DFT results

| crystal | space group | system | theory | result |
|---|---|---|---|---|
| Ag8Au | I4/mmm | - | a learned potential, on slabs that it relaxed and DFT didn't | area-weighted surface energy of the Wulff shape (MLIP-relaxed slabs, no DFT relaxation) 1.313 J/m2; Wulff area fraction of the main facet family from slabs relaxed with a machine-learning potential but not with DFT 47 %; equilibrium morphology flatness from MLFF-optimised slabs without DFT re-optimisation 1; elongation of the Wulff construction from slabs optimized with a machine learning interatomic potential but not with DFT 1; Wulff shape sphericity (MLIP-relaxed slabs, no DFT relaxation) 0.95 |
| MgZrO3 | R3c | face: (0 1 2) | a learned potential, on slabs that it relaxed and DFT didn't | area-weighted surface energy of the Wulff shape (MLIP-relaxed slabs, no DFT relaxation) 1.95 J/m2; Wulff area fraction of the main facet family from slabs relaxed with a machine-learning potential but not with DFT 37 %; equilibrium morphology flatness from MLFF-optimised slabs without DFT re-optimisation 1; elongation of the Wulff construction from slabs optimized with a machine learning interatomic potential but not with DFT 1.04; Wulff shape sphericity (MLIP-relaxed slabs, no DFT relaxation) 0.96 |
| Li2Pd2H | P4/mmm | face: (0 0 1) | a learned potential, on slabs that it relaxed and DFT didn't | area-weighted surface energy of the Wulff shape (MLIP-relaxed slabs, no DFT relaxation) 1.16 J/m2; Wulff area fraction of the main facet family from slabs relaxed with a machine-learning potential but not with DFT 51 %; equilibrium morphology flatness from MLFF-optimised slabs without DFT re-optimisation 1.07; elongation of the Wulff construction from slabs optimized with a machine learning interatomic potential but not with DFT 1; Wulff shape sphericity (MLIP-relaxed slabs, no DFT relaxation) 0.95; proportion of the equilibrium habit covered by {001} faces, based on MLP-relaxed slabs without DFT re-relaxation 8.3 % |
| Zr4N | Cmce | - | a learned potential, on slabs that it relaxed and DFT didn't | area-weighted surface energy of the Wulff shape (MLIP-relaxed slabs, no DFT relaxation) 2.18 J/m2; Wulff area fraction of the main facet family from slabs relaxed with a machine-learning potential but not with DFT 32.4 %; equilibrium morphology flatness from MLFF-optimised slabs without DFT re-optimisation 1.07; elongation of the Wulff construction from slabs optimized with a machine learning interatomic potential but not with DFT 1.04; Wulff shape sphericity (MLIP-relaxed slabs, no DFT relaxation) 0.97 |
| BaB2O4 | Pbcn | - | a learned potential, on slabs that it relaxed and DFT didn't | area-weighted surface energy of the Wulff shape (MLIP-relaxed slabs, no DFT relaxation) 0.56 J/m2; Wulff area fraction of the main facet family from slabs relaxed with a machine-learning potential but not with DFT 38 %; equilibrium morphology flatness from MLFF-optimised slabs without DFT re-optimisation 1.47; elongation of the Wulff construction from slabs optimized with a machine learning interatomic potential but not with DFT 1.514; Wulff shape sphericity (MLIP-relaxed slabs, no DFT relaxation) 0.84 |
| β-FeMoO4 | C2/m | - | a learned potential, on slabs that it relaxed and DFT didn't | area-weighted surface energy of the Wulff shape (MLIP-relaxed slabs, no DFT relaxation) 0.45 J/m2; Wulff area fraction of the main facet family from slabs relaxed with a machine-learning potential but not with DFT 64 %; equilibrium morphology flatness from MLFF-optimised slabs without DFT re-optimisation 1.02; elongation of the Wulff construction from slabs optimized with a machine learning interatomic potential but not with DFT 1.39; Wulff shape sphericity (MLIP-relaxed slabs, no DFT relaxation) 0.86 |
| Cu2GaBSe4 | I-4 | - | a learned potential, on slabs that it relaxed and DFT didn't | area-weighted surface energy of the Wulff shape (MLIP-relaxed slabs, no DFT relaxation) 0.56 J/m2; Wulff area fraction of the main facet family from slabs relaxed with a machine-learning potential but not with DFT 43 %; equilibrium morphology flatness from MLFF-optimised slabs without DFT re-optimisation 1; elongation of the Wulff construction from slabs optimized with a machine learning interatomic potential but not with DFT 1.23; Wulff shape sphericity (MLIP-relaxed slabs, no DFT relaxation) 0.924 |
| Ca3InN3 | P63/m | - | a learned potential, on slabs that it relaxed and DFT didn't | area-weighted surface energy of the Wulff shape (MLIP-relaxed slabs, no DFT relaxation) 0.99 J/m2; Wulff area fraction of the main facet family from slabs relaxed with a machine-learning potential but not with DFT 40 %; equilibrium morphology flatness from MLFF-optimised slabs without DFT re-optimisation 1.41; elongation of the Wulff construction from slabs optimized with a machine learning interatomic potential but not with DFT 1; Wulff shape sphericity (MLIP-relaxed slabs, no DFT relaxation) 0.879 |
| Ruddlesden-Popper Sr3Fe2O7 | - | - | a learned potential, on slabs that it relaxed and DFT didn't | area-weighted surface energy of the Wulff shape (MLIP-relaxed slabs, no DFT relaxation) 0.94 J/m2; Wulff area fraction of the main facet family from slabs relaxed with a machine-learning potential but not with DFT 41 %; equilibrium morphology flatness from MLFF-optimised slabs without DFT re-optimisation 1.321; elongation of the Wulff construction from slabs optimized with a machine learning interatomic potential but not with DFT 1; Wulff shape sphericity (MLIP-relaxed slabs, no DFT relaxation) 0.86 |
| Ba8IrO2 | C2/m | - | a learned potential, on slabs that it relaxed and DFT didn't | area-weighted surface energy of the Wulff shape (MLIP-relaxed slabs, no DFT relaxation) 0.31 J/m2; Wulff area fraction of the main facet family from slabs relaxed with a machine-learning potential but not with DFT 43 %; equilibrium morphology flatness from MLFF-optimised slabs without DFT re-optimisation 1.323; elongation of the Wulff construction from slabs optimized with a machine learning interatomic potential but not with DFT 1.13; Wulff shape sphericity (MLIP-relaxed slabs, no DFT relaxation) 0.90 |
| Ba8Nb7O24 | P3m1 | - | a learned potential, on slabs that it relaxed and DFT didn't | area-weighted surface energy of the Wulff shape (MLIP-relaxed slabs, no DFT relaxation) 0.88 J/m2; Wulff area fraction of the main facet family from slabs relaxed with a machine-learning potential but not with DFT 49 %; equilibrium morphology flatness from MLFF-optimised slabs without DFT re-optimisation 1.61; elongation of the Wulff construction from slabs optimized with a machine learning interatomic potential but not with DFT 1; Wulff shape sphericity (MLIP-relaxed slabs, no DFT relaxation) 0.83 |
| MnRu4Ga3 | I4/mmm | face: (1 0 0) | a learned potential, on slabs that it relaxed and DFT didn't | area-weighted surface energy of the Wulff shape (MLIP-relaxed slabs, no DFT relaxation) 2.55 J/m2; Wulff area fraction of the main facet family from slabs relaxed with a machine-learning potential but not with DFT 43 %; equilibrium morphology flatness from MLFF-optimised slabs without DFT re-optimisation 1; elongation of the Wulff construction from slabs optimized with a machine learning interatomic potential but not with DFT 1; Wulff shape sphericity (MLIP-relaxed slabs, no DFT relaxation) 0.96; proportion of the equilibrium habit covered by {100} faces, based on MLP-relaxed slabs without DFT re-relaxation 24 % |